PBEsol ΔSCF on HSE06 geometries gives an N atom (bonded to 1 Si at 1.76 Å and 3 Ga at 1.92 to 2.02 Å; 2.0 Å from the defect's centre; 0.9 Å into the GaN from the interface) at a Ga dangling bond (backed by three N) (charge 0; spin moment 1 μB; 0.6 Å into the GaN from the interface) in a stack of SiO$_2$-covered GaN(1-100) (remark: atoms' shifts narrowly missed their lab check; one small model of the interface) an initial-state contribution to the N 1s core-level shift relative to the same atom without the defect of 0.09 eV and a final-state (screening) contribution to the N 1s binding energy shift relative to the same atom in the defect-free structure of -0.15 eV.